{"compound": "Ni2MnGa", "space_group": "Fm-3m", "method": "WC", "density of states within about 0.2 eV of the Fermi level [states/eV per atom]": 0.677, "mean Fermi velocity [10⁵ m/s]": 4.137, "spin polarisation near the Fermi level [%]": -31.02, "largest spin moment on one atom [μB]": 3.197, "experiment": "ordered moment 3.05 μB (for Mn, 220 K, powder neutron diffraction)"}
{"compound": "SbVN2Cl2", "system": "sheet, -1.6% biaxial strain in its plane", "method": "DFT (PBE)", "density of states within about 0.2 eV of the Fermi level [states/eV per atom]": 0.413}
{"compound": "cubic Laves phase LaIr2", "method": "WC", "remark": "doubtful", "density of states within about 0.2 eV of the Fermi level [states/eV per atom]": 0.563}
{"compound": "copper oxide CuO", "space_group": "Fm-3m", "method": "DFT-LDA", "density of states within about 0.2 eV of the Fermi level [states/eV per atom]": 0.678, "mean Fermi velocity [10⁵ m/s]": 4.926}
{"compound": "L21 Ni2MnSn", "system": "biaxially strained by -1.5% in the (111) plane", "method": "DFT (PBE)", "density of states within about 0.2 eV of the Fermi level [states/eV per atom]": 0.620, "mean Fermi velocity [10⁵ m/s]": 4.620, "spin polarisation near the Fermi level [%]": -28.68, "largest spin moment on one atom [μB]": 3.811}
{"compound": "FeB-type TiSi", "system": "biaxially strained by -1.5% in the (010) plane", "method": "DFT (PBEsol)", "density of states within about 0.2 eV of the Fermi level [states/eV per atom]": 0.271, "energy relative to the unstrained cell [meV/atom]": 6.543, "mean in-plane stress, positive in tension [GPa]": -4.779}
{"compound": "TaNbCN", "space_group": "R3m", "method": "DFT (PBE)", "density of states within about 0.2 eV of the Fermi level [states/eV per atom]": 0.295, "mean Fermi velocity [10⁵ m/s]": 7.863}
{"compound": "rock-salt InSb", "system": "-1% strain applied along the [111] axis", "method": "DFT (PBEsol)", "remark": "doubtful: the k-mesh, or the interpolation on it, may be too coarse", "density of states within about 0.2 eV of the Fermi level [states/eV per atom]": 0.613, "mean Fermi velocity [10⁵ m/s]": 10.13}
{"compound": "PNbS4", "space_group": "P-6m2", "method": "DFT (PBE)", "density of states within about 0.2 eV of the Fermi level [states/eV per atom]": 0.612}
{"compound": "chromium molybdenum carbide CrMoC2", "space_group": "R-3m", "method": "DFT-LDA", "density of states within about 0.2 eV of the Fermi level [states/eV per atom]": 0.716, "mean Fermi velocity [10⁵ m/s]": 3.098, "spin polarisation near the Fermi level [%]": 32.82, "largest spin moment on one atom [μB]": 1.460}
{"compound": "fluorite-type NiSi2", "system": "biaxially strained by -1.5% in the (001) plane", "method": "DFT-LDA", "density of states within about 0.2 eV of the Fermi level [states/eV per atom]": 0.287, "mean Fermi velocity [10⁵ m/s]": 6.492, "energy relative to the unstrained cell [meV/atom]": 2.602, "mean in-plane stress, positive in tension [GPa]": -2.594}
{"compound": "molybdenum tin selenide MoSn2Se6", "space_group": "R-3", "system": "at the lattice parameters of MoSn2S6", "method": "DFT-LDA", "density of states within about 0.2 eV of the Fermi level [states/eV per atom]": 0.406}
{"compound": "gold strontium tin oxide Au2SrSnO4", "space_group": "P-3m1", "method": "WC", "remark": "doubtful", "density of states within about 0.2 eV of the Fermi level [states/eV per atom]": 0.724}
{"compound": "ordered Si0.5Sn0.5", "space_group": "Pmma", "system": "biaxially strained by -0.75% in the (001) plane", "method": "RPBE", "remark": "doubtful", "density of states within about 0.2 eV of the Fermi level [states/eV per atom]": 0.068}
{"compound": "Pb4Sb2O", "space_group": "I4/mmm", "method": "DFT (PBE)", "remark": "doubtful", "density of states within about 0.2 eV of the Fermi level [states/eV per atom]": 0.137}
{"compound": "WMoGeSi3", "space_group": "Cm", "system": "biaxially strained by +3% in the (001) plane", "method": "r2SCAN meta-GGA", "density of states within about 0.2 eV of the Fermi level [states/eV per atom]": 0.120}